IrS6Ta2 [C2/m, #12] was studied in r2SCAN+rVV10, where its states at the Fermi level equals 0.24 per eV per atom.
Within r2SCAN meta-GGA, AuC4Zr6 [Cmcm, #63] is found to have a states at the Fermi level of 0.36 per eV per atom.
Pt2Sc [C2/m, #12] was studied in r2SCAN meta-GGA, where its states at the Fermi level equals 0.43 per eV per atom.
Within r2SCAN meta-GGA, Cu7Te4 [P-3m1] is found to have a states at the Fermi level of 0.27 per eV per atom.
SSn2Te [R-3m, #166] was studied in r2SCAN+rVV10, where its states at the Fermi level equals 0.008 per eV per atom.
Within r2SCAN meta-GGA, Si4Zr5 [P6_3/mcm, #193] is found to have a states at the Fermi level of 0.42 per eV per atom.
Ga3IrV12 [Pmmm, #47] was studied in r2SCAN meta-GGA, where its states at the Fermi level equals 1.06 per eV per atom.
Within r2SCAN meta-GGA, CFeGe2MnSc2 [Cm, #8] is found to have a states at the Fermi level of 0.38 per eV per atom.
Within r2SCAN meta-GGA, MoTa3 [P4/nmm, #129] is found to have a states at the Fermi level of 1.09 per eV per atom.
Within r2SCAN+U, BaO8SbV2 [P-3, #147] is found to have a states at the Fermi level of 0.20 per eV per atom.
Ag2GeHgSe3Te [Cm, #8] was studied in r2SCAN+rVV10, where its states at the Fermi level equals 0.005 per eV per atom.
Within r2SCAN meta-GGA, Cu2Ag5Zn4 [C2/m] is found to have a states at the Fermi level of 0.26 per eV per atom.
As2BaCuTi [I-4m2, #119] was studied in r2SCAN meta-GGA, where its states at the Fermi level equals 0.59 per eV per atom.
Within r2SCAN+rVV10, Ba2Bi4Mg3 [Cmce, #64] is found to have a states at the Fermi level of 0.24 per eV per atom.
Zn [C2/m] was studied in r2SCAN meta-GGA, where its states at the Fermi level equals 0.19 per eV per atom.
Ag2Au2GaMg [Pmc2_1, #26] was studied in r2SCAN meta-GGA, where its states at the Fermi level equals 0.27 per eV per atom.
Ru5Si3 [Cm] was studied in r2SCAN meta-GGA, where its states at the Fermi level equals 0.57 per eV per atom.
AsCuIn2Se2 [I-4m2, #119] was studied in r2SCAN+rVV10, where its states at the Fermi level equals 0.004 per eV per atom.
Hf2TiNi4As4 [Pm] was studied in r2SCAN meta-GGA, where its states at the Fermi level equals 0.19 per eV per atom.
Cu5InSr12 [Immm, #71] was studied in r2SCAN meta-GGA, where its states at the Fermi level equals 0.68 per eV per atom.
Within r2SCAN meta-GGA, Ag2Zn3Ga3 [C2/m] is found to have a states at the Fermi level of 0.24 per eV per atom.
Within r2SCAN meta-GGA, Au2InPtSr [Imm2, #44] is found to have a states at the Fermi level of 0.40 per eV per atom.
Zn5Al2 [P4/mbm] was studied in r2SCAN meta-GGA, where its states at the Fermi level equals 0.32 per eV per atom.
Within r2SCAN meta-GGA, La2Pd4ZnGe3 [P-4m2] is found to have a states at the Fermi level of 0.52 per eV per atom.